DFT results

Calculations on Ag3ScCl6 [R-3] with r²SCAN yield a mean electronic dielectric constant ε_∞ of 3.934, a long-wavelength refractive index n_∞ averaged over polarisation directions of 1.983 and an optical anisotropy Δn (n_e − n_o) of -0.018.